First-principles data

At the HSE06 level, Si hopping along Si³⁺-O-Si³⁺ at a Si(111)/SiO2 interface, model A (across 14: Si-O-Si 136°) shows an E<sub>f</sub> (relative to the atom in c-Si) of 3.83 eV.
According to HSE06 (CP2K, on relaxed structures, arrangements: 3, spin orbit: False), Ga hopping along Si²⁺-O-Si⁴⁺ at a thick Si(001)/SiO2 interface, model E (across 5: Si-O-Si 135°) has an E<sub>f</sub> (relative to the atom in c-Si) of 1.44 eV.
At the r2SCAN (CP2K, relaxed, arrangements: 3) level, Ge hopping along O-Si⁴⁺-O at a Si(110)/SiO2 interface, model D (around 8: Si-O-Si 127° and 136°) shows an E<sub>f</sub> (relative to the atom in c-Si) of 4.16 eV.
According to HSE06 (VASP, on a learned potential's structure, mesh: 2), oxygen diffusion via Si⁰–Si²⁺–O in Si(001)/SiO<sub>2</sub> interface model B (entry 20, d(Si–Si) = 2.36 Å, ∠Si–O–Si = 142°) has an E<sub>f</sub> (relative to the atom in c-Si) of -1.17 eV.
At the HSE06 level, N hopping along Si¹⁺-Si¹⁺-O at a Si(111)/SiO2 interface, model B (entry 25: Si-Si 2.36 Å, Si-O-Si 134°) shows an E<sub>f</sub> (relative to the atom in c-Si) of -2.06 eV, a reaction energy ΔE for the diffusion step of 4.44 eV and a migration energy barrier of 5.60 eV.
According to HSE06 (VASP, on relaxed structures, arrangements: 3), the Mg diffusion jump via O-Sn-O, with Sn occupying the Si⁴⁺ site, in SiO<sub>2</sub>/Si(110) interface model B (around site 20, ∠Si-O-Si = 138° and 142°) has an E<sub>f</sub> (relative to the atom in c-Si) of -5.95 eV.
At the HSE06 (VASP, on relaxed structures, arrangements: 3, mesh: 4) level, P migration along the Si⁰-Si³⁺-O path at a rough Si(001)/SiO<sub>2</sub> interface (entry 2, Si-Si bond length 2.27 Å, Si-O-Si angle 124°) shows an E<sub>f</sub> (relative to the atom in c-Si) of 2.55 eV.
At the HSE06 (CP2K, on relaxed structures, arrangements: 3, cutoff ry: 1400, force limit: 0.02) level, As migration along Si³⁺–O–Si³⁺ at a rough Si(001)/SiO<sub>2</sub> interface (across site 21, Si–O–Si angle 146°) shows an E<sub>f</sub> (relative to the atom in c-Si) of 3.79 eV.
According to HSE06, diffusion of boron via Si⁰–Si²⁺–O in Si(001)/SiO<sub>2</sub> interface model B (entry 20, d(Si–Si) = 2.36 Å, ∠Si–O–Si = 142°) has an E<sub>f</sub> (relative to the atom in c-Si) of 2.80 eV.
At the HSE06 level, the Si(110)/SiO<sub>2</sub> interface (model C) with an atom of sulfur migrating along Si³⁺–O–Si⁴⁺ (bridge 12, bridging angle 136°) shows an E<sub>f</sub> (relative to the atom in c-Si) of 2.88 eV, a reaction energy ΔE for the diffusion step of -0.110 eV and a migration energy barrier of 0.87 eV.
At the r2SCAN (VASP, relaxed, mesh: 4) level, C hopping along Si⁰-Si³⁺-O at a Si(110)/SiO2 interface, model H (entry 17: Si-Si 2.34 Å, Si-O-Si 129°) shows an E<sub>f</sub> (relative to the atom in c-Si) of 1.79 eV.
According to PET-MAD (a learned potential, repeats: 2x2x1), P migration along Si³⁺–NH–Si³⁺ (NH substituting for O) in model G of the Si(110)/SiO<sub>2</sub> interface (crossing 4, Si–O–Si angle 125°) has an E<sub>f</sub> (relative to the atom in c-Si) of 4.68 eV.